1. tetragonal SrHfO3 [I4/mcm, No. 140]: DD-r2SCANH theoretical widest DOS gap near the Fermi level E_F 6.826 eV, theoretical E_gap (HOMO-LUMO) 6.826 eV; vs expt.: SrHfO3 (cubic perovskite, Pm-3m): band gap 6.1 eV
2. HgZn2S2Se [P3m1, No. 156]: HSE06 electron effective mass 0.14 mₑ
3. Ag2SnSTe2 [Cmc2_1, No. 36]: r2SCAN atomic volume 30.2 Å^3/atom
4. AgHS [Aem2, No. 39], two-dimensional crystal, 1 layer: r2SCAN+rVV10 electron affinity 3.34 eV
5. Sb4As2TeS3 [Cm, No. 8]: r2SCAN+D3(BJ) mixing enthalpy with respect to C2/m Sb2AsS2 and C2/m Sb2AsTe2 3.868 meV per atom
6. Al5Se8 [F-43m, No. 216], (001) slab, 15.6 Å film: HSE06 E_vac − E_F 5.81 eV
7. In7GaAs5Sb3 [R3m, No. 160], As(i)^×, 48-atom cell: r2SCAN+D4 (remark: doubtful) net spin magnetic moment per cell 0.108 μ_B, max. atomic spin moment m_s 0.034 μ_B
8. Y6CoSn2 [P31m, No. 157], Cd(Sn), 1 in 6: SevenNet-l3i5 (machine-learned potential) energy of substitution 1.18 eV
9. CdZn4Te5 [I-4, No. 82]: PET-OMat-S (machine-learned potential) lowest optical-branch frequency at the BZ center (negative for an imaginary mode) 51.21 cm⁻¹
10. Pb3Cd5S6Te2 [Cm, No. 8], Se(S) (site 2 of 6), 1 in 12: B3LYP theoretical widest DOS gap near the Fermi level E_F 1.974 eV, theoretical E_gap (HOMO-LUMO) 1.974 eV
11. ZnCr2Te4 [Fd-3m, No. 227], Zn(Cr)^×, 28-atom cell, from the pure elements: r2SCAN formation energy E_f 0.93 eV
12. EuFe2Si2 [I4/mmm, No. 139], La(Eu), 1 in 5: r2SCAN (remark: doubtful) D(E) averaged from about 0.4 eV below to about 0.4 eV above E_F 1.311 states/eV per atom, spin polarization near the Fermi level 55.91 %, net spin magnetic moment per cell 43.53 μ_B, max. atomic spin moment m_s 6.721 μ_B